formula & system & method & remark & energy relative to AbBcBbA BcCaCcB stacking [meV per unit cell] & interlayer distance between facing atomic planes [Å] \\
\hline
parallel bilayer of MoSi2N4 in AbBcBbA AbBcBbA stacking & at +4% biaxial strain, sites lettered from the bottom, anions in capitals & optB86b-vdW & not checked against measurements & 75.11 & 3.540 \\